Simulation summary

Calculations on NiAl2 (#164) with EAM (force field) (remark: doubtful: it relaxed to a cell whose proportions differ from the given one's by over 8%; without LO-TO splitting) yield a highest optical phonon frequency at Γ of 273 cm⁻¹.

With r2SCAN+D3(BJ), we obtain for InGa3Se4 (#156) (remark: without LO-TO splitting) a highest optical phonon frequency at Γ of 304 cm⁻¹.

With SevenNet-l3i5 (machine-learned potential), we obtain for fluorite-type CoSi2 (Fm-3m) (+2% biaxial strain in the (001) plane) (remark: without LO-TO splitting) a highest optical phonon frequency at Γ of 330 cm⁻¹.

Calculations on rock-salt HfC (Fm-3m) with DFT-PBE (remark: without LO-TO splitting) yield a highest optical phonon frequency at Γ of 427 cm⁻¹.

With DFT-PBE, we obtain for AlPO4 (#82) (remark: without LO-TO splitting) a highest optical phonon frequency at Γ of 1064 cm⁻¹.

With DFT-PBEsol, we obtain for CdZnS2 (R3m) (remark: without LO-TO splitting) a highest optical phonon frequency at Γ of 324 cm⁻¹.

Calculations on YScAl2O6 (#164) with DFT-r2SCAN (remark: without LO-TO splitting) yield a highest optical phonon frequency at Γ of 838 cm⁻¹.

With DFT-PBE, we obtain for MoSiC2 (#156) (remark: without LO-TO splitting) a highest optical phonon frequency at Γ of 760 cm⁻¹.

With DFT-PBEsol, we obtain for Li2SnN2 (#164) (applied [0001]–[1-100] shear of +1.12%) (remark: without LO-TO splitting) a highest optical phonon frequency at Γ of 573 cm⁻¹.

Calculations on NiAs2 (#15) with DFT-PBE (remark: without LO-TO splitting) yield a highest optical phonon frequency at Γ of 308 cm⁻¹.

With rev-vdW-DF2, we obtain for GeSiC2 (#187) (remark: without LO-TO splitting) a highest optical phonon frequency at Γ of 910 cm⁻¹.

Calculations on Al2NP (#156) ((10-10) in-plane biaxial strain of -2.25%, no out-of-plane cell relaxation) with MACE-MPA-0 (machine-learned potential) (remark: without LO-TO splitting) yield a highest optical phonon frequency at Γ of 683 cm⁻¹.